| compound | symmetry | system | theory | remark | result | experiment |
|---|---|---|---|---|---|---|
| L12 SnPt<sub>3</sub> | - | (211) face | r²SCAN | - | electron work function 4.93 eV | - |
| LaSnI | I4/mmm | - | r2SCAN+rVV10 | - | net magnetic moment μ 0.00 Bohr magnetons per atom | - |
| CsSiHSe | C2/m, monoclinic | - | r2SCAN+rVV10 | - | calculated smallest direct gap 1.09 eV | - |
| B31 nickel monosilicide | - | point defect C<sub>i</sub> | r²SCAN | - | C binding energy (one added atom) -2.75 eV; change in cell volume induced by one extra carbon atom 9.7 Å^3; change in total magnetization of the cell upon insertion of one C atom 0.00 μB | - |
| BIBO | Pca2<sub>1</sub>, orthorhombic | - | r²SCAN | - | mass density 6.34 g/cm3; energy relative to competing phases -18 meV atom⁻¹; cohesive energy E<sub>c</sub> 6.10 eV atom⁻¹ | BiB3O6 (C2): density = 4.8969 g/cm³ (single crystal) |
| Pt<sub>2</sub>Sr<sub>2</sub>H | Pmmn, orthorhombic | - | r²SCAN | - | V/N 23.4 Å³ per atom | - |
| Al<sub>2</sub>CdTe<sub>4</sub> | I-42m, tetragonal | - | r²SCAN | - | mass density 4.90 g/cm3; energy relative to competing phases 18 meV atom⁻¹; cohesive energy E<sub>c</sub> 3.04 eV atom⁻¹ | Al2CdTe4 (tetragonal): density = 5.1 g/cm³ (experimental density) |
| rock-salt burnt lime | - | - | PBE0 | - | net magnetic moment μ 0.00 Bohr magnetons per atom | - |
| NV⁻ in 3C-SiC (back-site Sn, [¹³C] = 2.48%, [²⁹Si] = 1.8%) | - | - | VASP (PBE) and PyCCE | - | isotropic ¹³C HFCC at C1 60.1 MHz; nuclear memory count per defect centre 0.380; inhomogeneous spin coherence time 2.19 µs; Hahn-echo decay time 1.46 ms | - |
| SnLi<sub>6</sub>Ge<sub>2</sub>O<sub>9</sub> | C2, monoclinic | - | r²SCAN | - | V/N 8.9 Å³ per atom | - |
| HfTaAl6 | P4/mmm | - | r²SCAN | - | calculated band gap 0.00 eV | - |
| 20-µm-thick wurtzite Al<sub>2</sub>AsP drift layer doped at 4×10¹⁵ cm⁻³ | - | - | Quantum ESPRESSO (PBE) | an upper limit | log₁₀ J<sub>tun</sub> at breakdown -20 A/cm² | - |
| ThCuTlSe<sub>3</sub> | Cmcm, orthorhombic | - | r2SCAN+rVV10 | - | mass density 7.57 g/cm3; energy relative to competing phases -22 meV atom⁻¹; cohesive energy E<sub>c</sub> 4.71 eV atom⁻¹ | - |
| GaNiSi | F-43m, cubic | (211) face, spin-restricted | r²SCAN | - | surface energy per unit area 1.69 J/m² | - |
| Pt3BBi | P4mm | - | GGA-PBE | - | formation energy from the elements -0.17 eV atom⁻¹ | - |
| zinc indium telluride | I-4, tetragonal | - | HSE06+D3 | - | V/N 31.9 Å³ per atom | - |
| NaLiAl2O4 | R-3m | - | r2SCAN+U ΔSCF, scaled to measurement | - | position of the lowest-energy 4f-5d absorption band of Eu(II) 2.46 eV; spectral position of the Eu(II) 5d-4f emission 2.23 eV | - |
| Rb<sub>3</sub>MoO<sub>5</sub>H | C2, monoclinic | - | HSE06 | - | calculated band gap 4.76 eV | - |
| crystal of GaP grown at anion share 0.5 and a temperature of 1000 °C, with beryllium doping of 10^19 per cm³ | - | - | VASP (PBEsol with hybrid band edges) | - | log₁₀(p/cm⁻³) 18.99; acceptor binding energy 0.0392 eV; common logarithm of the compensating charge per cubic centimetre 17.23; supersaturation (μ − μ<sub>sat</sub>) -0.279 eV | - |
| In<sub>2</sub>Ni<sub>11</sub>Te<sub>4</sub> | Amm2, orthorhombic | (001) face, spin-restricted | r2SCAN+rVV10 | - | surface energy per unit area 0.41 J/m² | - |
| ZrCuSi2 | P4/nmm | neutral Cu vacancy, Cu-rich | r²SCAN | - | E<sub>form</sub> 1.45 eV | - |
| Ir<sub>3</sub>RhBa<sub>2</sub> | R-3m, rhombohedral | - | r²SCAN | - | V/N 20.3 Å³ per atom | - |
| crystal of SnSe grown at anion share 1 and a temperature of 500 °C, with sodium doping of 10^19.36 per cm³ | - | - | HSE (33% exact exchange) defect energies in mass action | - | log₁₀(p/cm⁻³) 19.43; common logarithm of the compensating charge per cubic centimetre 15.2; supersaturation (μ − μ<sub>sat</sub>) -0.0699 eV | - |
| CoC<sub>3</sub>N<sub>3</sub> | Fm-3m, cubic | - | r2SCAN+rVV10 | - | V/N 16.6 Å³ per atom | - |